Computed values

CuHoS2 (Pnma) / HSE06 (remark: not the ground state) / magnetization M: 1.00 Bohr magnetons per atom
SnTa2 (I4/mmm), lead dopant on a tantalum site, 1/18 substitution / EV93 / average DOS within approximately ±0.4 eV of the Fermi level: 0.525 states/eV per atom
Ni2Ti4P3 (Amm2), (010) face, 5.4 Å thin film / PBEsol+DMFT / maximum long-time d-shell magnetic moment in the paramagnetic phase: 0.479 Bohr magnetons / maximum instantaneous local moment of a d shell: 1.692 Bohr magnetons / quasiparticle mass renormalization: 1.367
CoPTe (P2_13), (001) face, 11.5 Å thin film / LDA (remark: doubtful: it includes the strain energy of another functional's geometry) / surface energy: 1.17 J m⁻²
MnV2Ti (Immm), (010) face, 12.4 Å thin film / HSE06 / average DOS within approximately ±0.2 eV of the Fermi level: 0.679 states/eV per atom
YNiSn (P-62m) / PBEsol / stiffness matrix element C33: 141.1 GPa / stiffness matrix element C44: 73.33 GPa / Poisson's ratio ν_H in the Hill approximation: 0.270 / longitudinal wave speed c_L in a polycrystal: 4.870 km s⁻¹ / transverse sound velocity v_t of the polycrystalline aggregate: 2.736 km s⁻¹ / Debye characteristic temperature from elastic data: 338.0 K
Sn2BiSbTe5 (Cm), (010) surface, 6.2 Å film / TM / EA: 3.59 eV
RhSeSO8 (Cm) / rev-vdW-DF2 / mean nearest-neighbour (NN) distance of sulfur for a coordination number of 4: 1.507 angstrom / mean nearest-neighbour (NN) distance of selenium for a coordination number of 4: 1.714 angstrom